ordered K$_{2}$Mg$_{0.5}$Cd$_{0.5}$Sn in P$\bar{6}$m2
functional: r2SCAN meta-GGA
average volume of potassium atoms by Bader partitioning: 25.5 Å3
average volume of magnesium atoms by Bader partitioning: 17.9 Å3
average volume of cadmium atoms by Bader partitioning: 40.0 Å3
average volume of tin atoms by Bader partitioning: 64.7 Å3